Relaxed structures from a DFT study of the reaction CH3* + H* → CH4(g) (recombinative desorption) at two bonded surface atoms (In-CH3 and As-H) on otherwise clean GaAs(110)

They can include metastable forms and reference structures, such as a clean host or a free molecule. Learned potentials proposed many of the starting structures, and made any amorphous part.

A slab (As30CGa29H16In), relaxed in r2SCAN+rVV10 with the first 24 atoms held:
77
Lattice="11.9806 0 0 0 11.2954 0 0 0 25" pbc="T T F"
H 0 0.529 6.033
H 3.994 0.529 6.033
H 7.987 0.529 6.033
H 1.997 3.73 6
H 5.99 3.73 6
H 9.984 3.73 6
H 0 6.176 6.033
H 3.994 6.176 6.033
H 7.987 6.176 6.033
H 1.997 9.378 6
H 5.99 9.378 6
H 9.984 9.378 6
As 0 1.412 7.282
As 3.994 1.412 7.282
As 7.987 1.412 7.282
Ga 1.997 2.824 7.282
Ga 5.99 2.824 7.282
Ga 9.984 2.824 7.282
As 0 7.06 7.282
As 3.994 7.06 7.282
As 7.987 7.06 7.282
Ga 1.997 8.472 7.282
Ga 5.99 8.472 7.282
Ga 9.984 8.472 7.282
Ga 4.006 5.572 9.242
Ga 7.982 5.568 9.238
Ga 11.976 5.566 9.236
Ga 0 11.221 9.241
Ga 3.995 11.218 9.233
Ga 7.984 11.227 9.249
As 5.992 4.149 9.307
As 1.999 4.166 9.286
As 9.981 4.156 9.296
As 1.995 9.808 9.292
As 5.993 9.808 9.295
As 9.982 9.814 9.286
As 3.998 1.334 11.239
Ga 1.988 2.738 11.247
Ga 1.99 8.366 11.247
Ga 9.989 8.39 11.247
As 7.984 1.322 11.276
As 11.976 1.317 11.267
Ga 9.978 2.744 11.273
Ga 6.002 2.754 11.307
As 3.996 6.963 11.265
As 7.999 6.964 11.256
As 11.97 6.954 11.256
Ga 6 8.381 11.261
As 1.995 4.201 13.225
As 1.985 9.804 13.239
As 9.97 9.823 13.234
Ga 3.995 11.181 13.215
As 5.998 4.142 13.304
As 9.964 4.149 13.289
Ga 4.041 5.591 13.33
Ga 7.959 5.592 13.311
Ga 11.953 5.588 13.321
As 6.015 9.822 13.257
Ga 11.973 11.226 13.318
Ga 7.99 11.287 13.36
Ga 1.831 2.399 14.783
Ga 1.991 7.973 14.806
Ga 5.994 7.985 14.82
Ga 9.984 7.998 14.803
Ga 9.984 2.299 14.862
As 3.976 1.372 15.176
As 11.972 1.109 15.51
As 3.991 6.808 15.484
As 7.996 6.804 15.473
As 11.974 6.797 15.476
As 8.119 1.003 15.571
In 6.248 2.831 15.602
H 3.635 0.372 16.258
H 5.033 4.502 17.4
C 5.949 3.914 17.453
H 6.796 4.576 17.628
H 5.878 3.188 18.263

A slab (As30Ga29H12In), relaxed in r2SCAN+rVV10 with the first 24 atoms held:
72
Lattice="11.9806 0 0 0 11.2954 0 0 0 25" pbc="T T F"
H 0 0.529 6.033
H 3.994 0.529 6.033
H 7.987 0.529 6.033
H 1.997 3.73 6
H 5.99 3.73 6
H 9.984 3.73 6
H 0 6.176 6.033
H 3.994 6.176 6.033
H 7.987 6.176 6.033
H 1.997 9.378 6
H 5.99 9.378 6
H 9.984 9.378 6
As 0 1.412 7.282
As 3.994 1.412 7.282
As 7.987 1.412 7.282
Ga 1.997 2.824 7.282
Ga 5.99 2.824 7.282
Ga 9.984 2.824 7.282
As 0 7.06 7.282
As 3.994 7.06 7.282
As 7.987 7.06 7.282
Ga 1.997 8.472 7.282
Ga 5.99 8.472 7.282
Ga 9.984 8.472 7.282
Ga 0 5.566 9.238
Ga 3.995 5.573 9.241
Ga 7.986 5.573 9.241
Ga 0 11.225 9.241
Ga 3.994 11.225 9.25
Ga 7.987 11.225 9.25
As 1.999 4.158 9.294
As 5.99 4.159 9.289
As 9.982 4.158 9.294
As 1.994 9.813 9.288
As 5.99 9.812 9.293
As 9.986 9.813 9.288
Ga 1.985 8.379 11.245
Ga 9.996 8.379 11.245
As 0 1.315 11.269
As 3.995 1.315 11.285
As 7.986 1.315 11.285
Ga 1.997 2.737 11.264
Ga 5.99 2.744 11.261
Ga 9.983 2.737 11.264
As 0 6.945 11.265
As 3.988 6.975 11.258
As 7.992 6.975 11.258
Ga 5.99 8.395 11.265
As 5.991 4.226 13.212
As 1.986 9.8 13.239
As 9.995 9.801 13.239
As 2.005 4.163 13.264
As 9.976 4.163 13.264
Ga 0 5.579 13.339
Ga 3.986 5.615 13.322
Ga 7.995 5.615 13.322
As 5.991 9.83 13.264
Ga 0 11.234 13.33
Ga 3.97 11.228 13.35
Ga 8.011 11.228 13.35
Ga 1.973 2.327 14.829
Ga 10.008 2.327 14.829
Ga 1.991 7.985 14.823
Ga 5.99 7.993 14.824
Ga 9.99 7.985 14.823
In 5.99 2.329 14.965
As 0 1.136 15.489
As 0 6.79 15.493
As 3.993 6.802 15.488
As 7.988 6.802 15.488
As 3.846 1.025 15.564
As 8.134 1.025 15.564
